First-principles data

compound & symmetry & functional & remark & result \\
\hline
hexagonal NiAs(101̄0)/anti-ThCr2Si2-type La₂BiO₂(101) interface & - & r2SCAN+rVV10 & - & work of separation 1.06 J/m²; shortest distance across 1.88 Å; contact potential 3.22 eV \\
trigonal PtS₂(0001)/orthorhombic TaVO₅(010) & - & r2SCAN+rVV10 with HSE06 band edges & - & valence offset (film less substrate) 3.35 eV; conduction offset (film less substrate) 1.05 eV \\
tetragonal Mo₅Si₃(100) deposited on trigonal MgI₂(0001) & - & r2SCAN+rVV10 with HSE06 band edges & this method failed a lab check: a barrier's change between two metals on one substrate & electron barrier 0.984 eV; hole barrier 3.15 eV \\
MgPd on amorphous ZrO2 & - & r2SCAN with HSE06 band edges & a learned potential made the glass; doubtful & hole barrier 4.31 eV \\
cubic MgAl₂O₄(110)/tetragonal InGaP₂(112) [zincblende (110)] & - & r2SCAN+rVV10 with HSE06 band edges & - & valence offset (film less substrate) -3.47 eV; conduction offset (film less substrate) 2.02 eV \\
Fe₃Ta on a-ZrO₂ & - & r2SCAN & a learned potential made the glass & work function of the parted electrode 4.04 eV; unrelaxed work of separation 3.02 J/m² \\
Immm K2PtS2(011) on Fd-3m Si(110) & - & r2SCAN+rVV10 & - & work of separation 0.329 J/m²; shortest distance across 3.34 Å; interface dipole -1.87 eV \\
rhombohedral NaScO₂(0001)/trigonal Rb₂PtC₂(101̄0) interface & - & r2SCAN+rVV10 & - & work of separation 1.21 J/m²; shortest distance across 2.56 Å; interface dipole -0.966 eV \\
trigonal BaZnO₂(101̄0)/hexagonal WSe₂(0001) & - & r2SCAN+rVV10 with HSE06 band edges & - & valence offset (film less substrate) -0.862 eV; conduction offset (film less substrate) 1.70 eV \\
cubic Co₂MnSi(110)/cubic Ba₂MgWO₆(110) interface & - & r2SCAN+rVV10 & this method failed a lab check: work of separation & work of separation 1.20 J/m² \\
rhombohedral CaCN₂(011̄2)/cubic Si(100) interface & - & r2SCAN+rVV10 & - & work of separation 0.825 J/m²; shortest distance across 1.94 Å; interface dipole -2.42 eV \\
Pm-3m HfIr3(111) on P-31m BaSb2O6(11-20) & - & r2SCAN+rVV10 with HSE06 band edges & this method failed a lab check: a barrier's change between two metals on one substrate & electron barrier 0.980 eV; hole barrier 3.89 eV \\
hexagonal CdSe(101̄0)/cubic Rb₂TeCl₆(100) interface, fit 3 & - & r2SCAN+rVV10 & - & work of separation 0.257 J/m²; shortest distance across 2.69 Å; interface dipole 1.82 eV \\
hexagonal BaAgSb(0001)/cubic SrF₂(111) interface & - & r2SCAN+rVV10 & - & work of separation 0.263 J/m²; shortest distance across 2.69 Å; interface dipole 0.521 eV \\
Ag1 Al1 Cd1 Te3 & Cm, monoclinic & r2SCAN & - & volume 32.3 Å³ per atom \\
monoclinic CuAl(001)/stannite Cu₂CdGeTe₄(001) interface & - & r2SCAN+rVV10 & this method failed a lab check: work of separation & work of separation 1.26 J/m² \\